DFT results

PBEsol gives MnFePtNi intermetallic [Pmmm, orthorhombic] (ε_[001] = -1.5%, uniaxial) a lattice parameter along the a axis of 3.660 Å, a b lattice parameter of 3.682 Å, a lattice constant c of 3.625 Å, a mass density of 12.39 g cm⁻³, an average distance from each atom to its closest neighbor of 2.576 Å and a min. Pt–1NN distance of 2.576 Å.
PET-MAD-S 1.6+D3(BJ) (machine-learned potential) gives CaZnAsI [R3m, rhombohedral] (remark: doubtful: it relaxed to a cell whose proportions differ from the given one's by over 8%) a bulk modulus B$_{0}$ of 29 GPa.